Simulation summary

Task: estimate the TM result for NiNb in No. 51.
Answer: electronic density of states near the Fermi level (within about 0.2 eV) 1.115 states/eV per atom and mean Fermi speed 2.919 10⁵ m/s

Task: estimate the r²SCAN result for Sn₄Au₂Ni in No. 166 (lattice fixed to that of PdAu₂Sn₄).
Answer: electronic density of states near the Fermi level (within about 0.2 eV) 0.451 states/eV per atom

Task: estimate the r²SCAN result for La2Pd2Ag in Cmmm (-2% biaxial strain in the (001) plane).
Answer: electronic density of states near the Fermi level (within about 0.2 eV) 0.661 states/eV per atom, strain energy per atom 7.600 meV per atom and mean biaxial stress (tension positive) -2.429 GPa

Q: What does GGA-PBEsol give for RbSbV2O6 in I-42m (at 3 GPa)?
A: The electronic density of states near the Fermi level (within about 0.2 eV) is 0.411 states/eV per atom, the degree of spin polarisation around E_F is -2.25 % and the maximum atom-resolved spin moment is 0.203 Bohr magnetons.